First-principles data

rev-vdW-DF2 gives a two-dimensional structure of MoSeTe in Pm (2 layers) a density of states within about 0.2 eV of the Fermi energy of 0.274 states/eV per atom. PET-OMAD-S (machine-learned potential) predicts that In$_3$GaAl$_2$P$_6$ in P1 has a V/N of 22.7 Å³/atom. GGA-PBE predicts that MoGeSi(110) surface in I4mm (11.6 Å film) has a work function of 4.20 eV. SCAN gives ordered CdS$_{0.25}$Se$_{0.75}$ in Cm a computed widest gap in the density of states around E$_F$ of 1.187 eV and a computed electronic gap between occupied and empty levels of 1.187 eV. LAK gives neutral antisite Se on the S sublattice (Se$_{S}$) in SnGe$_2$SSe$_2$ in P3m1 (24-atom cell, from the pure elements) (remark: doubtful: it includes the strain energy of another functional's geometry) a defect formation energy of 0.43 eV. r²SCAN predicts that In$_3$Ga$_2$Te$_3$Se$_2$ in C2/m has a computed energy band gap of 0.00 eV. GGA-PBEsol gives GeSi$_3$C(010) surface in Cm (5.3 Å film) a work function of 4.79 eV. GGA-PBEsol predicts that a neutral Lu monovacancy (V$_{Lu}$) in zircon-type LuAsO$_4$ (48-atom cell, from the pure elements) has a defect formation energy of 15.98 eV.